Computed values

HSE12 run on Hf3 S8 Te2 Zr2 (Cm, #8), free-standing 2D crystal, 2 layers finished: conduction band minimum below the vacuum level = 4.86 eV
r2SCAN+D3(BJ) run on SiP (R-3m), sheet, 3 layers finished: conduction band minimum below the vacuum level = 4.24 eV